Computed values

When MgNiSb2F16 (P-1) is calculated with HSE06, the calculated energy band gap is 3.12 eV.

We ran r²SCAN on CoTbGe2 (Cmcm) and found that its mass density is 8.61 g/cm3, its decomposition energy (negative if stable) is -3 meV/atom and its density of states at the Fermi level is 0.43 per eV per atom.

When tungsten diarsenide (C2/m) is calculated with PBEsol, the mass density is 11.07 g/cm3 and the density of states at the Fermi level is 0.38 per eV per atom.

When SnCu4Sc (F-43m) is calculated with r²SCAN, the atomic volume is 14.5 Å³ per atom.

We ran r2SCAN+rVV10 on TlLiK2Cl6 (Fm-3m) and found that its mass density is 3.22 g/cm3, its decomposition energy (negative if stable) is 31 meV/atom and its cohesive energy per atom is 3.09 eV per atom.

When NaC2O2 (P21/c) is calculated with r²SCAN, the E_f is -1.07 eV per atom.

We ran r²SCAN on Bi2Sn2Ni9 (I4mm) (remark: the magnetic order is undecided) and found that its maximum local magnetic moment is 0.14 μ_B, its net magnetization is 0.01 T, its absolute spin polarisation at the Fermi level is 5 % and its FM stabilisation energy against the most favourable competing order is 0.4 meV per magnetic atom.

We ran r²SCAN on the Rh3P2 (111) surface (P-4m2) and found that its γ_surf is 1.44 J m-2.